Calculated properties

Within Ziman's formula (on r²SCAN's electron-phonon coupling, with PBEsol's spin-orbit correction), TiTa2AlC2 (space group P63/mmc) is found to have a temperature coefficient of the phonon-limited resistivity at 300 K of 0.454 % per K.

CdTi2O5 (space group Cmcm) (gap: HSE06, wavelength: 589, thickness: 500) was studied in r²SCAN with independent particles and HSE06's gap, at long wavelengths, where its zero-frequency IPA refractive index n(0) equals 1.91 and its long-wavelength birefringence in the independent-particle approximation equals 0.162.

Ba2GdRuO6 (space group Fm-3m) was studied in Meep, on r²SCAN with the gap of HSE06, where its dense L/S contrast of the mask equals 99.8 % and its mask-induced best-focus difference between two pitches equals 12.9 nm.

Within r²SCAN+U, CrZrO4 (space group I41/a) is found to have a calculated Eg (direct) of 1.37 eV.